When Ba3SrGe2Te8 (Pm) is calculated with r²SCAN, the effective mass of electrons is 0.52 m₀.
When Ag2MgSiS3Se (Cm) is calculated with DFT-LDA, the effective mass of electrons is 0.19 m₀.
When Ag1 O2 S2 V1 Zn1 (C2, No. 5) is calculated with GGA-PBEsol, the effective mass of electrons is 1.13 m₀.
We ran HSE06+D3(BJ) on InAlTeS2 (Cm) (remark: doubtful) and found that its effective mass of electrons is 0.50 m₀.
When Li2 Pb2 Se3 (C2/m, No. 12) is calculated with r²SCAN, the effective mass of electrons is 0.25 m₀.
We ran r²SCAN+D3(BJ)-ATM on ordered RbCuS0.5Se0.5 (Amm2, No. 38) and found that its effective mass of electrons is 0.37 m₀.
We ran HSE on Ga2BAlN3As (Pm) and found that its effective mass of electrons is 0.24 m₀.
When O6 Pt1 S1 Sr1 (P312, No. 149) is calculated with r²SCAN+D3(BJ)-ATM (remark: doubtful), the effective mass of electrons is 4.24 m₀.
When La1 Lu1 Mg1 O6 Si1 (R3, No. 146) is calculated with r²SCAN (remark: doubtful: two programs disagree under PBEsol), the effective mass of electrons is 2.88 m₀.
We ran r²SCAN on Ag1 Fr1 Hg1 S2 (I-4m2, No. 119) and found that its effective mass of electrons is 0.17 m₀.
We ran GGA-PBEsol on Hg3S2Se (C2/c) and found that its effective mass of electrons is 0.27 m₀.
When ordered RbLiSe0.5Te0.5 (P4mm, No. 99) is calculated with GGA-PBEsol, the effective mass of electrons is 0.24 m₀.
We ran DFT-LDA on ordered Na0.75Li0.25Br (Pm-3m, No. 221) and found that its effective mass of electrons is 0.30 m₀.
When Cd1 Na1 P1 (F-43m, No. 216) is calculated with SCAN+rVV10, the effective mass of electrons is 0.05 m₀.
We ran HSE on In4Ga2AsP3Sb2 (P1) and found that its effective mass of electrons is 0.06 m₀.
We ran HISS on Pb3 S3 Se1 Sn1 (Cm, No. 8) (remark: doubtful: the cells may differ in a second way, such as a distortion that only some of them made, so their differences needn't come from the stated change) and found that its effective mass of electrons is 0.19 m₀.
When Hf2 Mg1 O5 (Cmcm, No. 63) is calculated with GGA-PBEsol, the effective mass of electrons is 0.48 m₀.
When Ba2Ga2Al2Se7S (Cm) is calculated with rev-vdW-DF2, the effective mass of electrons is 0.32 m₀.
When K1 Li1 S1 (P4/nmm, No. 129) (on the lattice of RbLiS) is calculated with GLLB-SC, the effective mass of electrons is 0.41 m₀.
When O6 Ru1 Sr2 Tl1 (Fm-3m, No. 225) is calculated with r²SCAN (remark: not the ground state), the effective mass of electrons is 0.25 m₀.
When P2 Zn1 (Pna21, No. 33) is calculated with BEEF-vdW, the effective mass of electrons is 0.53 m₀.
We ran DFT-LDA on Ti4Ir3RhSb4 (P-43m) and found that its effective mass of electrons is 0.63 m₀.
When In2ZrF6 (C2/m) is calculated with GGA-PBEsol (remark: doubtful), the effective mass of electrons is 2.52 m₀.
We ran TASK on SnSi2Ge3 (Cm) and found that its effective mass of electrons is 0.20 m₀.
When Be1 Hg2 S1 Te2 (P3m1, No. 156) is calculated with rMGGAC, the effective mass of electrons is 0.13 m₀.
When ordered BeMgS0.5Te1.5 (P-4m2, No. 115) is calculated with GGA-PBEsol, the effective mass of electrons is 0.29 m₀.
We ran PBEsol+U on Cd2 Pb2 S5 Sn1 (R3m, No. 160) (remark: doubtful) and found that its effective mass of electrons is 0.19 m₀.
We ran HLE17 on N2 O1 Ta1 Y1 (Pmc21, No. 26) and found that its effective mass of electrons is 0.73 m₀.
We ran MVS on K1 Li2 P1 (R3m, No. 160) and found that its effective mass of electrons is 0.31 m₀.
We ran SG4 on Cd1 Hf1 N2 (I41/amd, No. 141) and found that its effective mass of electrons is 0.21 m₀.
We ran PBEsol+D3(BJ) on S6 Te1 Zn7 (Imm2, No. 44) and found that its effective mass of electrons is 0.15 m₀.
We ran HISS on Hf2Ni2AlSb (I-42d) and found that its effective mass of electrons is 0.38 m₀.